Simulation summary

formula & system & method & remark & energy per unit length of a shear soliton (FK model) [eV/nm] & tensile domain wall energy γ$_{DW}$ from the Frenkel-Kontorova model [eV/nm] & width of a tensile stacking boundary according to the Frenkel-Kontorova model [nm] \\
\hline
bilayer α-In$_{2}$Se$_{3}$ with oppositely polarized layers (tetrahedral sides inward) sliding from AcBbA BcCaB into AcBbA CaAbC registry & at -4% biaxial strain, sites lettered from the bottom, anions in capitals & optB86b-vdW & not checked against measurements; a layer's own planes slip at some shifts, so it may keep its form only by symmetry; sensitive to the choice of valence shells & 0.596 & 1.139 & 7.38 \\